Computed values

DFT (LDA) run on trigonal Ga6N2P3As (No. 156), neutral P vacancy (site 1 of 3), calculated in a cell of 36 atoms (remark: doubtful) finished: total magnetic moment per cell = 0.000 μB, highest spin magnetic moment among all atomic sites = 0.000 μB
SOGGA run on chalcopyrite GaCuS2, Na atom occupying a Ga lattice site, 1/8 substitution (remark: doubtful: the moment doesn't fit the electron count, so bands are partly filled on this k-mesh) finished: total magnetic moment per cell = 0.545 μB, highest spin magnetic moment among all atomic sites = 0.041 μB
MS0 run on SeS (P1), Cl substituting for Se (site 1 of 3), 1 in 12 finished: total magnetic moment per cell = 0.999 μB, highest spin magnetic moment among all atomic sites = 0.406 μB
DFT (LDA) run on 2H-MoTe2 (No. 194), Li atom occupying a Mo lattice site, 1/8 substitution (remark: doubtful: the moment doesn't fit the electron count, so bands are partly filled on this k-mesh) finished: total magnetic moment per cell = 1.369 μB, highest spin magnetic moment among all atomic sites = 0.283 μB